Computed values

HfSiO4 [F-43m], point defect B(Si), 1-in-4 replacement; DFT-PBEsol; net spin moment of the cell 1 μB; largest spin moment on one atom 0.123 μB